First-principles data

Compound	Symmetry	System	Method	Remark	E_surf [J m⁻²]
Hf2ZrNi9	P63/mmc	(10-11) surface, no spin	r²SCAN	-	2.49
Al2SiTe	I-42d	(101) surface	r2SCAN+rVV10	may be polar	0.94
SnMn₂YSi	I4mm, tetragonal	(103) facet	r²SCAN	-	1.03
LiNbO3-type InFeO₃	-	(101̄4) facet	r²SCAN	-	1.38
Ti6CrFe5N2	R-3m	(10-11) surface	r²SCAN	-	2.20
PdCr₄	I4/mmm, tetragonal	(001) facet	r2SCAN+rVV10	-	2.10
Fe₄YSi₂	Pnnm, orthorhombic	(010) facet	r²SCAN	-	2.04
ZnNiMn₂	Fm3̄m, cubic	(100) facet	r²SCAN	-	1.74
Al₂RhFe	P4/mmm, tetragonal	(102) facet	r²SCAN	-	2.22
Sn₈CaCs₆	Pa3̄, cubic	(110) facet	r²SCAN	-	0.20
BaSO₄ (barium sulfate)	P4̄3m, cubic	(221) facet	r²SCAN	perhaps lowered by a distortion	0.57
Fe₄Pb₃O₉	R3̄, rhombohedral	(011̄2) facet	r2SCAN+U	-	0.72
GaTi4SbO12	Immm	(100) surface	r²SCAN	-	0.79
SnInV₆	Pm3̄, cubic	(211) facet	r²SCAN	-	1.96
Y4MgFe	F-43m	(111) surface	r²SCAN	-	0.98
Pd₅CoSb₃	Amm2, orthorhombic	(010) facet, NM calculation	r²SCAN	-	0.95